PBEsol predicts that YGaO2S (space group P4mm) has an electron effective mass of 0.25 m_e.
r2SCAN gives YAlAs2 (space group P3m1) an electron effective mass of 0.14 m_e.
r2SCAN gives GaTaO4 (space group C2/m) (remark: doubtful) an electron effective mass of 1.50 m_e.
mTASK predicts that SrAl2TiO6 (space group R-3) has an electron effective mass of 2.98 m_e.
mBJ predicts that KGaO2 (space group P-3m1) has an electron effective mass of 0.42 m_e.
r²SCAN+D3(BJ) gives Pt2BrCl5I2 (space group Cm) (remark: doubtful) an electron effective mass of 0.51 m_e.
rev-vdW-DF2 gives GaRhF6 (space group R-3) an electron effective mass of 3.36 m_e.
r2SCAN gives MgLa2SiO6 (space group I4/m) an electron effective mass of 0.59 m_e.
vdW-DF-cx predicts that KGeH3 (space group R3m) has an electron effective mass of 0.60 m_e.
TASK gives La3Tl3S3TeSe2 (space group Cm) an electron effective mass of 1.08 m_e.
PBEsol gives K4AuI2Cl (space group P2/m) an electron effective mass of 0.68 m_e.
PBEsol gives ZnIn3SbTe4 (space group P1) an electron effective mass of 0.06 m_e.